First-principles data

r2SCAN on r2SCAN+rVV10 geometries gives reacted SiCl4 (split into Cl2Si (on O and Ru) and 2 × Cl (on Ru)) on Ru(0001), with a quarter layer of O in hcp hollows (2×2) (coverage 0.99 per nm²) (remark: other products may be lower) a work function with the adsorbate of 5.45 eV.